First-principles data

Sb2S2Se in R-3m, under 3 GPa by optPBE-vdW => volume per atom 24.6 Å3/atom
Hf2Ag in I4/mmm, constrained to the Ti2Ag lattice by r²SCAN => mean nearest-neighbour (NN) spacing 2.852 Å, Hf-site bond length averaged over the 12 nearest neighbours 2.899 Å
BP in R-3m by LDA => E_form -0.35 eV per atom [experiment: BP (cubic, F-43m): formation enthalpy = -27.6 kcal/mol (298 K)]
Ca7MgSeSTe6 in Pm by r²SCAN => average electron effective mass 0.56 m_0
KTl2TaO4 in Cm by TPSS (remark: doubtful: it includes the strain energy of another functional's geometry) => E_form -1.81 eV per atom
BaInAlTe4 in P4/nbm by PBEsol => average electron effective mass 0.22 m_0
Ca2Br3F in Pn-3m by r²SCAN (remark: doubtful: the cell and its end members may not have kept one structure) => energy relative to the composition-weighted average of CaF2 and CaBr2 in their Fm-3m forms 241.8 meV per atom
HfSnS4 in P3m1, -0.75% isotropic strain within the (0001) plane by r²SCAN+D3(BJ) => volume per atom 22.5 Å3/atom